DFT results

When the (100) surface plane of Ag2HgSiO4 [Fmm2, no. 42] (terminated by a half-occupied layer of Ag over O) is calculated with DFT-r2SCAN, the displacement of surface silver atoms away from the middle of the slab is -0.75 Å.
We ran r2SCAN+rVV10 on the (001) surface plane of K2SnSe3 [P-1, no. 2] (terminated by Se over K) and found that its surface formation energy is 0.28 J m⁻².